First-principles data

Calculations on a Si dangling bond (backed by two Si and one Ge) with As in place of the Si near the interface of SiO2 on Si0.5Ge0.5(001) strained to Si (at a depth of 0.8 Å in the Si0.5Ge0.5 from interface 2) with hybrid DFT (HSE06) (remark: one site in one model; shallow levels aren't counted) yield a charge state stable throughout the band gap of Si0.5Ge0.5 of 0.00 e.